We ran r²SCAN on LaIr4Si2 in P42/mnm and found that its PDOS(EF) of lanthanum 5d orbitals per eV per atom of La is 0.19, its PDOS(EF) of lanthanum 4f orbitals per eV per atom of La is 0.053, its PDOS(EF) of iridium 5d orbitals per eV per atom of Ir is 0.57 and its PDOS(EF) of silicon 3p orbitals per eV per atom of Si is 0.17.
When ScAg2Sb in P4/mmm is calculated with r²SCAN, the PDOS(EF) of scandium 3d orbitals per eV per atom of Sc is 0.62, the PDOS(EF) of silver 4d orbitals per eV per atom of Ag is 0.042, the PDOS(EF) of antimony 5s orbitals per eV per atom of Sb is 0.006 and the PDOS(EF) of antimony 5p orbitals per eV per atom of Sb is 0.11.
We ran r2SCAN+rVV10 on K8PbTe6 in I-42m and found that its average Bader volume of K is 22.6 Å³, its average Bader volume of Pb is 36.1 Å³ and its average Bader volume of Te is 55.4 Å³.
When IrH2Br6 in C2/c is calculated with r2SCAN+rVV10, the highest spin moment in any atom-centred sphere is 0.44 μ_B.
We ran r²SCAN on Sr3LaAl8 in P3m1 and found that its n(La 5d) per atom summed over filled states is 2.5, its occupied La 5d band center relative to the Fermi level is -1.92 eV, its n(La 4f) per atom summed over filled states is 0.2, its occupied La 4f band center relative to the Fermi level is -1.23 eV, its n(Al 3p) per atom summed over filled states is 2.4 and its occupied Al 3p band center relative to the Fermi level is -2.56 eV.
When Rb3Ag2PbCl9 in P-3m1 is calculated with r2SCAN+rVV10, the R(450 nm) is 4 %, the R(550 nm) is 3 %, the R(633 nm) is 20 % and the R(650 nm) is 23 %.
We ran r2SCAN+rVV10 on SbAsTe3 in C2/m and found that its 11 component of the elastic stiffness tensor in Voigt notation is 40.0 GPa, its 12 component of the elastic stiffness tensor in Voigt notation is 6.5 GPa, its 13 component of the elastic stiffness tensor in Voigt notation is 8.6 GPa, its 22 component of the elastic stiffness tensor in Voigt notation is 81.4 GPa, its 23 component of the elastic stiffness tensor in Voigt notation is 24.3 GPa and its 33 component of the elastic stiffness tensor in Voigt notation is 40.0 GPa.
We ran r2SCAN with spin–orbit coupling on Ba13Sn8Si6As22 in I-42m and found that its spin splitting of the valence band is 7 meV, its valence-band spin-splitting constant is 0.17 eV Å and its conduction-band spin splitting is 0.00 meV.
We ran r2SCAN+rVV10 on ErBr3 in C2/m and found that its hole effective mass at 4° from the normal to the ab plane is 0.76 m0, its valence-band hole effective mass at an angle of 4° to a is 3.1 m0 and its effective mass of holes in the b direction is 6.8 m0.
We ran r²SCAN on Ca3Ni2As3 in Cmcm and found that its volume is 19.7 A^3/atom.
When SrMn2Si2 in I4/mmm is calculated with r²SCAN, the solar-weighted absorptance of an optically thick sample is 55 %, the light transmittance τv of a 10 nm layer is 21 %, the spectral width of the hyperbolic regime is 0.00 eV and the average interband ε₂ between 800 and 2500 nm is 11.
We ran r²SCAN on osmium-189 Mössbauer spectra of Lu2Os2Si2C in C2/m and found that its Os IS (vs. 189Ir source) is -0.51 mm/s.
We ran r2SCAN+rVV10 on Rb3SbAt in C2/m and found that its n(Rb 4p) per atom summed over filled states is 6.0, its Rb 4p-band center vs. VBM (occupied states) is -12.81 eV, its n(Sb 5s) per atom summed over filled states is 1.8, its Sb 5s-band center vs. VBM (occupied states) is -8.07 eV, its n(Sb 5p) per atom summed over filled states is 4.4 and its Sb 5p-band center vs. VBM (occupied states) is -1.16 eV.
We ran r2SCAN+U shifted to the HSE06 gap on Sr2HfVO6 in C2/m and found that its refractive index approximately perpendicular to (001) at a wavelength of 589 nm is 2.13, its refractive index nb at 589 nm is 2.16 and its refractive index at 589 nm in a direction 6° from the a axis is 2.25.
We ran r2SCAN+U on Cs2Cu3CoF12 in P1 and found that its average net Bader charge per Cs atom is 0.95 e, its average net Bader charge per Cu atom is 1.58 e, its average net Bader charge per Co atom is 2.00 e and its average net Bader charge per F atom is -0.72 e.
We ran r2SCAN+rVV10 on C16H13ClN2S in P-1 and found that its Pugh's ductility index (B/G) is 2.15, its longitudinal sound velocity is 3.44 km s⁻¹, its shear sound velocity is 1.84 km s⁻¹, its mean sound speed is 2.06 km s⁻¹, its ΘD is 284 K and its minimum lattice thermal conductivity is 0.85 W/mK.
When Ca3AlSn2 in Pnma is calculated with r²SCAN, the n(Al 3p) per atom summed over filled states is 2.6, the occupied Al 3p band center relative to the Fermi level is -2.85 eV, the n(Sn 5s) per atom summed over filled states is 1.5, the occupied Sn 5s band center relative to the Fermi level is -7.25 eV, the n(Sn 5p) per atom summed over filled states is 3.9 and the occupied Sn 5p band center relative to the Fermi level is -1.86 eV.
When Pd8AuAl2 in Immm is calculated with r²SCAN, the ρλ figure of merit along the worst transport axis is 17.4 ×10⁻¹⁶ Ω m².
We ran r2SCAN+rVV10 on Sn4Se3S2 in C2/m and found that its formation energy from the elements is -0.42 eV per atom.
We ran r²SCAN on Sc2MgAu4Sn in R-3m and found that its N(EF) including spin-orbit coupling is 0.49 per eV per atom.
When BiTiNbO6 in P-31c is calculated with r²SCAN, the bulk elastic modulus is 153 GPa.
We ran r²SCAN on CaPdGa3 in Cmcm and found that its average Bader volume of Ca is 14.2 Å³, its average Bader volume of Pd is 23.2 Å³ and its average Bader volume of Ga is 19.2 Å³.
We ran r²SCAN on Zr2Pd3Au in P4mm and found that its ρλ figure of merit along the worst transport axis is 26.9 ×10⁻¹⁶ Ω m².
When Au2GaBi in Pmmn is calculated with r²SCAN, the n(Bi 6s) per atom summed over filled states is 1.9, the occupied Bi 6s band center relative to the Fermi level is -10.99 eV, the n(Bi 6p) per atom summed over filled states is 3.2 and the occupied Bi 6p band center relative to the Fermi level is -3.15 eV.